Crystal & Symmetry & Case & Functional & Remark & Result \\
\hline
GeSi3Sn2 & Imm2, orthorhombic & -2% biaxial strain in the (001) plane & LDA & - & mean atomic volume 23 A^3/atom \\
Br3CsMg & P63/mmc, hexagonal & - & PET-OMat-S (machine-learned potential) & - & mean atomic volume 35 A^3/atom \\
CuAu-ordered AsGa2Sb & - & -1.6% biaxial strain in the (110) plane & PBE & without LO-TO splitting & top zone-centre optical mode 238 1/cm \\
N2SnSr & P4/nmm, tetragonal & at 20 GPa & r²SCAN & - & electron band mass 0.37 m_0 \\
InP6Sc3Y2 & Cm, monoclinic & - & PET-OMat-S (machine-learned potential) & - & lowest Γ-point phonon frequency excluding acoustic modes (imaginary reported as negative) 57.90 1/cm \\
Fe3Y & R-3m, rhombohedral & - & MACE-MPA-0 (machine-learned potential) & - & mean atomic volume 16 A^3/atom \\
O5SbTa & Pm, monoclinic & - & PBE & - & mass per unit volume 6.424 g/cm^3; average nearest-neighbor distance ⟨dNN⟩ 1.939 Å; a 3.895 Å; b 3.865 Å; c 6.829 Å; lattice parameter β (conventional cell) 105.8 deg \\
MoSTe & R3m, rhombohedral & at 4 GPa & PBE+D2 & - & mean atomic volume 20 A^3/atom \\
Hf3AlC & Pm-3m & - & PBEsol & - & computed band gap Eg 0.0 eV \\
O12TeW3 & Cm, monoclinic & at 5 GPa & r²SCAN & - & a 10.63 Å; b 10.63 Å; c 3.807 Å; mass per unit volume 6.726 g/cm^3; average nearest-neighbor distance ⟨dNN⟩ 1.824 Å; Te-site bond length averaged over the 6 nearest neighbours 1.885 Å \\
Cd4SSe2Te & P3m1, trigonal & P3m1 order with 10% unlike pairs & PET-MAD-S 1.6 (machine-learned potential) & - & relative energy vs. the P3m1 ordering with 40% heteroatomic pairs -1.114 meV/atom \\
Sc2AgTiN4 & P-6m2 & -1.5% biaxial strain in the (0001) plane & PBEsol & - & electronic DOS in a window of about ±0.2 eV centered on the Fermi energy 0.152 states/eV per atom; strain energy 6.586 meV/atom; average of the two in-plane principal stresses (tension taken as positive) -5.458 GPa \\